Simulation summary

Q: What does binary-encounter-Bethe (BEB) theory on Hartree-Fock orbitals with an ωB97M-V threshold give for gaseous BH(tBu)2 (name: bis(tert-butyl)borane) (remark: not checked against measurements)?
A: The ⟨σ_ion v⟩ for Maxwellian electrons at kT_e = 2 eV is 3.5e-16 m³/s, the ⟨σ_ion v⟩ for Maxwellian electrons at kT_e = 3 eV is 3.4e-15 m³/s, the ⟨σ_ion v⟩ for Maxwellian electrons at kT_e = 5 eV is 2.5e-14 m³/s and the ⟨σ_ion v⟩ for Maxwellian electrons at kT_e = 10 eV is 1.5e-13 m³/s.

Task: estimate the binary-encounter-Bethe (BEB) theory on G0W0 levels//ωB97X-D3(BJ) result for gaseous PFBr2 (name: dibromofluorophosphine) (remark: not checked against measurements).
Answer: ⟨σ_ion v⟩ for Maxwellian electrons at kT_e = 2 eV 3.3e-16 m³/s, ⟨σ_ion v⟩ for Maxwellian electrons at kT_e = 3 eV 2.8e-15 m³/s, ⟨σ_ion v⟩ for Maxwellian electrons at kT_e = 5 eV 1.8e-14 m³/s and ⟨σ_ion v⟩ for Maxwellian electrons at kT_e = 10 eV 9.2e-14 m³/s

Task: estimate the binary-encounter-Bethe (BEB) theory on Hartree-Fock orbitals with an ωB97M-V threshold result for gaseous Hf(NMe2)3(O2CH) (name: tris(dimethylamido)(formato)hafnium) (remark: not checked against measurements).
Answer: ⟨σ_ion v⟩ for Maxwellian electrons at kT_e = 2 eV 9.4e-16 m³/s, ⟨σ_ion v⟩ for Maxwellian electrons at kT_e = 3 eV 6.4e-15 m³/s, ⟨σ_ion v⟩ for Maxwellian electrons at kT_e = 5 eV 3.9e-14 m³/s and ⟨σ_ion v⟩ for Maxwellian electrons at kT_e = 10 eV 2e-13 m³/s

Q: What does binary-encounter-Bethe (BEB) theory on G0W0 levels//ωB97X-D3(BJ) give for gaseous GeH3(NH2) (name: aminogermane) (remark: not checked against measurements)?
A: The ⟨σ_ion v⟩ for Maxwellian electrons at kT_e = 2 eV is 1.8e-16 m³/s, the ⟨σ_ion v⟩ for Maxwellian electrons at kT_e = 3 eV is 1.6e-15 m³/s, the ⟨σ_ion v⟩ for Maxwellian electrons at kT_e = 5 eV is 1.1e-14 m³/s and the ⟨σ_ion v⟩ for Maxwellian electrons at kT_e = 10 eV is 5.5e-14 m³/s.